DFT results

[r2SCAN molecular dynamics] reconstructed amorphous Si₃N₄ with NH₂ and NH, plus 3.4 HF per nm², recoil ejection of SiF(NH2) from the surface, kick along the outward normal to the group SiF(NH2) as a whole, which has 2 Si-N bonds to the surface and whose Si lies 2.02 Å below the highest atom, 1.16 nm² cell at 0 K, one trajectory after a recoil of 14.58 eV (remark: a learned potential made the glass): max. displacement in the slab as the SiF(NH₂) group gets clear = 2.33 angstrom
[r2SCAN molecular dynamics] clean Cu(111) + 6.1 O/nm², recoil ejection of CuO from the surface, kick along the outward normal to the group CuO as a whole with ligands that it shared with its neighbours, which has 9 Cu-Cu and 2 O-Cu bonds to the surface and whose Cu lies 1.13 Å below the highest atom, 0.66 nm² cell at 0 K, one trajectory after a recoil of 7.654 eV: max. displacement in the slab as the CuO group gets clear = 0.43 angstrom